Simulation summary

compound & space group & system & measured & functional & calculated bandgap [eV] \\
\hline
LiC & Immm & under biaxial strain of -2% in the (001) plane & - & HSE06@PBE & 4.49 \\
GaInO3 II & - & - & GaInO3 (β-Ga2O3 type, C2/m): band gap = 3.3 eV (approximate) & GW (G₀W₀@PBE) & 2.90 \\
KLaHf2O6 & Fm-3m & - & - & HSE06@PBE & 4.93 \\
tetragonal TiBaO3 & - & +3% (110) biaxial strain, out-of-plane dimension fixed & unstrained TiBaO3 (perovskite, P4mm): band gap = 3.3 eV (approximate) & HSE06 & 3.16 \\
AlBN2 & P-6m2 & at 6 GPa & - & GW (G₀W₀@LDA) & 3.25 \\
Ga2In3As5 & R3m & - & - & HSE06 & 0.41 \\
Sn2Ni3Mn3 & Pm & +2.4% [100] uniaxial strain, lateral dimensions fixed & - & PBE & 0.00 \\
In2Pt8P & P4/mmm & - & - & PBE & 0.00 \\